DFT results

Task: estimate the DFT-r2SCAN result for hexagonal Sc₄ZnC₂Bi (P6̄m2).
Answer: a 3.375 Å, c-axis lattice parameter 14.65 Å, ρ_calc 5.493 g cm⁻³, mean nearest-neighbor separation 2.494 Å and minimum nearest-neighbour distance 2.249 Å

Q: What does DFT-r2SCAN give for P_As (9-fold site) in hexagonal Pd₆CaAs₄ (P6̄m2) (1/12 substitution)?
A: The a is 7.366 Å, the c-axis lattice parameter is 3.927 Å, the mean distance between the dopant and its 9 nearest neighbours is 2.530 Å and the volume change per atom is -0.814 %.

Task: estimate the DFT-PBEsol result for Hg substituting for Na in NaNbO3 (R3c) (1 in 8).
Answer: a 5.523 Å, c-axis lattice parameter 13.74 Å, mean distance between the dopant and its 6 nearest neighbours 2.643 Å and volume change per atom 1.423 %

Q: What does DFT-PBEsol give for Nb_Ta in tetragonal Ir₂MnTa (P4/mmm) (1/8 substitution)?
A: The a is 3.871 Å, the c-axis lattice parameter is 3.767 Å, the mean distance between the dopant and its 12 nearest neighbours is 2.711 Å and the volume change per atom is -0.012 %.

Task: estimate the DFT-r2SCAN result for Cd substituting for Sc in wolframite-type ScTaO4 (P2/c) (1 in 4).
Answer: a 4.840 Å, b 5.742 Å, c-axis lattice parameter 5.145 Å, mean distance between the dopant and its 6 nearest neighbours 2.233 Å and volume change per atom 2.274 %

Q: What does DFT-HSE06 give for monoclinic Al₄GaAs₂Sb₃ (Cm)?
A: The a is 21.97 Å, the b is 4.223 Å, the c-axis lattice parameter is 5.949 Å, the ρ_calc is 4.330 g cm⁻³, the mean nearest-neighbor separation is 2.540 Å and the angle β between the conventional lattice vectors a and c is 105.7 °.

Task: estimate the DFT-r2SCAN result for Ca2Ir3PtSi4 (C222).
Answer: a 5.762 Å, b 5.771 Å and c-axis lattice parameter 10.11 Å

Q: What does DFT-r2SCAN give for O_N in tetragonal Rh₂LaSi₂N (I4/mmm) (1/5 substitution)?
A: The a is 4.037 Å, the c-axis lattice parameter is 11.69 Å, the mean distance between the dopant and its 2 nearest neighbours is 1.748 Å and the volume change per atom is 0.167 %.

Task: estimate the DFT-r2SCAN result for monoclinic SnMg₄Se₃Te₂ (Cm).
Answer: a 7.043 Å, b 4.070 Å, c-axis lattice parameter 16.97 Å, ρ_calc 4.880 g cm⁻³, mean nearest-neighbor separation 2.834 Å and average nearest-neighbor distance around Se (CN = 6) 2.835 Å

Q: What does DFT-r2SCAN give for Ta_Hf in cubic HfK₂PoO₆ (Fm3̄m) (1/4 substitution)?
A: The a is 8.219 Å, the mean distance between the dopant and its 6 nearest neighbours is 1.990 Å and the volume change per atom is 0.396 %.

Task: estimate the DFT-PBEsol result for monoclinic LaNbO₄ (lanthanum niobate) (P2/c).
Answer: a 5.277 Å, b 5.664 Å and c-axis lattice parameter 5.456 Å

Q: What does DFT-r2SCAN give for CuAl4 (I4/mmm)?
A: The a is 2.811 Å, the c-axis lattice parameter is 18.69 Å, the ρ_calc is 3.856 g cm⁻³, the mean nearest-neighbor separation is 2.679 Å and the minimum nearest-neighbour distance is 2.591 Å.

Task: estimate the DFT-HSE06 result for Na substituting for Mg (site 1 of 2) in Mg3In2Ge3N8 (P-4) (1 in 6).
Answer: a 4.754 Å, c-axis lattice parameter 9.067 Å, mean distance between the dopant and its 4 nearest neighbours 2.294 Å and volume change per atom 1.507 %

Task: estimate the DFT-r2SCAN result for Ga substituting for Sn in Zr5ZnSn3 (P63/mcm) (1 in 12).
Answer: a 8.645 Å, c-axis lattice parameter 5.888 Å, mean distance between the dopant and its 9 nearest neighbours 2.977 Å and volume change per atom -0.693 %

Q: What does DFT-r2SCAN give for trigonal AgPt₂Te₃ (P3̄m1)?
A: The a is 7.965 Å and the c-axis lattice parameter is 5.368 Å.

Q: What does DFT-r2SCAN give for Li_Cu in tetragonal Cu₂Au₃ (I4/mmm) (1/10 substitution)?
A: The a is 2.826 Å, the c-axis lattice parameter is 18.99 Å, the mean distance between the dopant and its 12 nearest neighbours is 2.747 Å and the volume change per atom is 0.039 %.